ωB97X-D3(BJ) gives the vapor-phase ligand metathesis of RuH2(O)F2 with AlH3 giving RuH3(O)F and AlH2F an Al–H interatomic distance for the bond undergoing reaction in the second reactant of 1.59 Å, a Mayer's bond order for the reacting aluminum-hydrogen bond in the second-listed reactant of 0.95 and an aluminum partial charge in reactant 2 (Hirshfeld scheme) of 0.49 e.